First-principles data

* Ba3GeTe5 (I4/mcm), neutral Ge vacancy, Ge-rich: r2SCAN+rVV10 E_form 1.42 eV
* Ti2V2C3 (C2/m), neutral C vacancy, C-rich: r²SCAN E_form 2.08 eV
* Al16Gd12La4O47 (Pm), neutral point defect V_Gd, Gd-rich: r²SCAN E_form 4.22 eV
* W3Mg4TeO16 (P2), neutral point defect V_O, O-rich: HSE E_form 2.26 eV
* KNbMo2Se6 (P-62m), neutral Se vacancy, Se-rich: r²SCAN E_form 3.18 eV
* Pd2La2S5 (P4_2/m), neutral point defect V_S, S-rich: r2SCAN+rVV10 E_form 2.49 eV
* Sc7Bi7LaSbO24 (R3), neutral point defect V_Bi, Bi-rich: r²SCAN E_form -1.01 eV
* KMg2V4Si8O24 (C2/m), neutral K vacancy, K-rich: r²SCAN E_form 1.42 eV
* NbCuAg2Te4 (P-42m), neutral point defect V_Cu, Cu-rich: r2SCAN+rVV10 E_form 1.00 eV
* NbBiK2O6 (Fm-3m), neutral point defect V_O, O-rich: r²SCAN E_form 1.26 eV
* Zn2Mg9As4Te5 (R-3m), neutral point defect V_Te, Te-rich: r2SCAN+rVV10 E_form 3.24 eV
* AlGaCu2Se2S2 (C2), neutral point defect V_Se, Se-rich: r²SCAN E_form 3.08 eV
* Al2Be2MgN4 (P-3m1), neutral point defect V_N, N-rich: r²SCAN E_form 5.58 eV
* orthorhombic TiGd2O5, neutral point defect V_Ti, Ti-rich: r²SCAN E_form 13.98 eV
* Lu7ScHf6N14 (R-3), neutral N vacancy, N-rich: r²SCAN E_form 4.57 eV
* kyanite-type Al2GeO5 (P-1), neutral point defect V_O, O-rich: r²SCAN E_form 4.35 eV
* Pd2NiTi (Cmcm), neutral point defect V_Ni, Ni-rich: r²SCAN E_form 1.76 eV
* NaSr4SnSe4 (I-4), neutral Se vacancy, Se-rich: r²SCAN E_form 4.92 eV
* IrMg2O4 (Imma), neutral point defect V_O, O-rich: r²SCAN E_form 3.86 eV
* Ir4BiPb3O14 (Pmma), neutral point defect V_O, O-rich: r²SCAN E_form 0.16 eV
* Ba2HfTaO6 (P4/mmm), neutral O vacancy, O-rich: r²SCAN E_form 6.89 eV
* HgSc2Hf2N3 (P63/mmc), neutral N vacancy, N-rich: DFT-LDA E_form 4.03 eV
* Sr2GeAs4 (I-42d), neutral point defect V_Sr, Sr-rich: r²SCAN E_form 3.45 eV
* Mo4Nb2Hf26C19N13 (Pmmm), neutral point defect V_N, N-rich: r²SCAN E_form 1.18 eV